TASK predicts that a neutral native As interstitial in In₂AlAs₃ [P2₁, #4] (simulation box of 48 atoms) has a computed largest energy gap near the Fermi level of 1.346 eV and a computed energy gap between occupied and unoccupied states of 0.000 eV.